First-principles data

At the DFT-HSE06 level, N on O's site next to interstitial Li in monoclinic HfO2 (space group P21/c) (charge +1, spin 1/2, on the O site with 3 Hf at a mean 2.08 Å, about C1 symmetry, nucleus: Hf with 6 O at 2.03 to 2.25 Å and 1 N at 2.22 Å, 2.22 Å from the atom with the most spin) (remark: this charge is never the stable one; the isotropic part lacks core polarization) shows an isotropic ¹⁷⁷Hf hyperfine coupling a of -11.0 MHz and an axial ¹⁷⁷Hf hyperfine coupling b (A∥ = a + 2b) of 0.75 MHz.
At the r2SCAN on HSE06 geometries level, an Al–W defect pair (AlHf–WHf) in ordered Hf0.5Zr0.5O2 (space group Pc, no. 7) (polar orthorhombic phase, Hf and Zr in alternate (001) planes, charge -1, spin 1, about C1 symmetry, nucleus: Hf with 7 O at 2.05 to 2.26 Å, 3.54 Å from the atom with the most spin) (remark: hardly checked against measurements for such a metal; the isotropic part lacks core polarization) shows an isotropic ¹⁷⁷Hf hyperfine coupling a of 3.47 MHz and an axial ¹⁷⁷Hf hyperfine coupling b (A∥ = a + 2b) of 0.23 MHz.